Q: What does r²SCAN give for GaCr(BO₃)₂ in R3̄ (remark: the magnetic order is undecided)?
A: The highest magnetic moment on any atom is 2.46 Bohr magnetons, the magnetization is 0.41 T and the lowest energy among non-FM spin configurations, referenced to FM is 2 meV per magnetic atom.

Task: estimate the r²SCAN result for Ti₃NbAl₂ in P3̄m1.
Answer: E_form -0.4 eV per atom

Task: estimate the r²SCAN result for Nd₂CuInS₅ in Pnma.
Answer: volume 21 Å³/atom

Task: estimate the r²SCAN result for He in an interstitial position in CaPt₅ in P6/mmm.
Answer: binding energy of a single interstitial He atom -1.00 eV, excess volume of the cell with one added He atom over the pristine cell 2.7 Å³ and change in total cell magnetisation on addition of one helium atom 0.00 Bohr magnetons

Task: estimate the SCAN result for ThOs2SiC in Cmcm.
Answer: total magnetic moment per atom 0.0 μB per atom

Task: estimate the r2SCAN+rVV10 result for SbAsO₃ in P2₁/c.
Answer: compression modulus 19 GPa

Task: estimate the PBEsol result for Cs₂Rh₂Cu₄P₅ in I4/mmm.
Answer: E_form -0.4 eV per atom

Q: What does r²SCAN give for Si₂C in I4̄2d?
A: The elastic shear modulus is 96 GPa and the Young's modulus of elasticity is 234 GPa.

Task: estimate the HSE06 result for SnIr2TeS2 in P21.
Answer: calculated electronic band gap 0.3 eV

Task: estimate the rev-vdW-DF2 result for La₇Bi₃O₆S₉ in Cm.
Answer: volume 24 Å³/atom

Q: What does r²SCAN give for Ta₂SnC in P6₃/mmc?
A: The density ρ is 13.05 g/cm³, the ΔE vs. competing phases is 146 meV atom⁻¹, the energy of cohesion is 7.07 eV per atom and the density of states at the Fermi level is 0.36 per eV per atom.

Task: estimate the r²SCAN result for Cs₃Pd₆Se₈ in Amm2.
Answer: total magnetic moment per atom 0.0 μB per atom

Q: What does r²SCAN give for ZnSnP₂ in P3̄m1?
A: The E_form is -0.2 eV per atom.
As measured, ZnSnP2 (I-42d) has a formation enthalpy of -86.6 kJ/mol.

Q: What does r2SCAN+rVV10 give for the Ac₆AgS₄ (112) surface in I4/mmm?
A: The specific surface energy is 0.8 J m⁻².

Task: estimate the r²SCAN result for Y₁₁ThTa₃TcO₂₈ in P1.
Answer: E_form -3.6 eV per atom

Q: What does r2SCAN+U give for Ca₁₂Ti₁₁H₂O₃₃ in P1?
A: The volume is 12 Å³/atom.